- yttrium boride (YB₆) (Pm-3m), (110) facet, 5.8 Å film: r2SCAN+SOC density of states within about 0.2 eV of the Fermi level 0.355 states/eV per atom
- TiNb4Mo5 (P4/mmm): BEEF-vdW density of states within about 0.2 eV of the Fermi level 0.859 states/eV per atom
- CrB-type YSi: PBEsol density of states within about 0.2 eV of the Fermi level 0.532 states/eV per atom, mean Fermi velocity 4.216 10⁵ m/s
- Nb8Mo, (110) film, about 14 Å thick, with Ta for the outermost Nb: GAM density of states within about 0.2 eV of the Fermi level 1.353 states/eV per atom
- intermetallic FeIr₂Pd (R-3m): vdW-DF density of states within about 0.2 eV of the Fermi level 1.023 states/eV per atom, mean Fermi velocity 4.392 10⁵ m/s, spin polarisation near the Fermi level 15.05 %, largest spin moment on one atom 2.324 μB
- AuBi, (110) film, about 10 Å thick: PBEsol density of states within about 0.2 eV of the Fermi level 0.622 states/eV per atom
- strontium ruthenium iridium silicide (SrRuIrSi₂) (I-4m2): LDA density of states within about 0.2 eV of the Fermi level 0.433 states/eV per atom
- In4Bi (C2/m), (010) surface, 4.7 Å film: r2SCAN density of states within about 0.2 eV of the Fermi level 0.346 states/eV per atom
- MgPt2Al (I4/mmm), (100) surface, 8.2 Å film: r2SCAN density of states within about 0.2 eV of the Fermi level 0.353 states/eV per atom
- intermetallic Y₅RuIr₄ (P4/mmm): LDA (remark: doubtful) density of states within about 0.2 eV of the Fermi level 0.502 states/eV per atom
- intermetallic CoSn₄ (Ccce): LDA density of states within about 0.2 eV of the Fermi level 0.439 states/eV per atom
- intermetallic VCuAl, slab model of the (001) surface, about 8 Å thick: HISS density of states within about 0.2 eV of the Fermi level 0.369 states/eV per atom
- As1 Ba2 Ge1 Pd6(11-20) slab (R-3m), 13.3 Å film: PBEsol density of states within about 0.2 eV of the Fermi level 0.300 states/eV per atom
- intermetallic Sc₂Cu₂Zn₃ (C2/m): HSE12s density of states within about 0.2 eV of the Fermi level 0.446 states/eV per atom
- lanthanum silver aluminum germanide (La₃AgAl₃Ge₂) (P-62m): r2SCAN density of states within about 0.2 eV of the Fermi level 0.457 states/eV per atom
- RhGe (Pnma), (001) surface, 12.9 Å film: LDA density of states within about 0.2 eV of the Fermi level 0.465 states/eV per atom
- manganese cobalt selenide (MnCoSe₂) (P-4m2), 2D sheet, 1 layer: rVV10 (remark: doubtful) density of states within about 0.2 eV of the Fermi level 0.888 states/eV per atom, spin polarisation near the Fermi level -15.55 %, largest spin moment on one atom 2.471 μB
- intermetallic LaIn₃Bi₂(001) slab (C2/c), 13.8 Å film: r2SCAN+SOC (remark: doubtful) density of states within about 0.2 eV of the Fermi level 0.395 states/eV per atom
- tantalum titanium oxide (TaTi₂O₆) (P4₂/mnm), (001) facet, 13.4 Å film: BLYP density of states within about 0.2 eV of the Fermi level 0.341 states/eV per atom, spin polarisation near the Fermi level 27.71 %, largest spin moment on one atom 0.579 μB
- V4CuTe8 (F-43m), (001) surface, 10.7 Å film: r2SCAN density of states within about 0.2 eV of the Fermi level 0.497 states/eV per atom, spin polarisation near the Fermi level 21.11 %, largest spin moment on one atom 1.947 μB
- MoRu7 (P-6m2), (11-20) surface, 4.1 Å film: r2SCAN+SOC density of states within about 0.2 eV of the Fermi level 1.126 states/eV per atom
- ThCr2Si2-type TbFe₂Ge₂(100) slab (I4/mmm), 5.9 Å film: PBEsol density of states within about 0.2 eV of the Fermi level 2.052 states/eV per atom, spin polarisation near the Fermi level -67.35 %, largest spin moment on one atom 5.849 μB
- barium manganese nitride (BaMnN₃), slab model of the (100) surface, about 8 Å thick (on the ordered crystal's own axes), with Tc for the outermost Mn: HISS density of states within about 0.2 eV of the Fermi level 0.279 states/eV per atom
- intermetallic RhPd, slab model of the (0001) surface, about 9 Å thick ({0001} on the underlying hexagonal axes): r2SCAN density of states within about 0.2 eV of the Fermi level 1.554 states/eV per atom
- intermetallic ScPdAuAg (I-4m2): LDA density of states within about 0.2 eV of the Fermi level 0.413 states/eV per atom, mean Fermi velocity 4.862 10⁵ m/s
- Sc2Pd3Al (P-3m1), (10-10) surface, 3.9 Å film: HSEsol density of states within about 0.2 eV of the Fermi level 0.541 states/eV per atom
- intermetallic Ti₄GaSn (P-6m2): PBEsol density of states within about 0.2 eV of the Fermi level 1.027 states/eV per atom, shear modulus (Hill average) 66.20 GPa, Young's modulus (Hill average) 169.3 GPa, elastic constant C11 226.7 GPa, elastic constant C12 110.2 GPa, elastic constant C13 58.85 GPa
- intermetallic ScPt₄Al₃(11-20) slab (R-3m), 4.3 Å film: r2SCAN (remark: doubtful) density of states within about 0.2 eV of the Fermi level 0.567 states/eV per atom
- ScPdSi, (11-20) film, about 11 Å thick (on the ordered crystal's own axes), with Ni for the outermost Pd: PBEsol density of states within about 0.2 eV of the Fermi level 0.556 states/eV per atom
- titanium telluride (Ti₃Te₄) (C2/m), (110) facet, 10.7 Å film: r2SCAN density of states within about 0.2 eV of the Fermi level 0.703 states/eV per atom
- ThSb (Pm-3m), (110) surface, 10.8 Å film: r2SCAN+SOC density of states within about 0.2 eV of the Fermi level 0.871 states/eV per atom
- calcium palladium nickel phosphide (CaPdNiP₂), slab model of the (100) surface, about 8 Å thick: r2SCAN density of states within about 0.2 eV of the Fermi level 0.403 states/eV per atom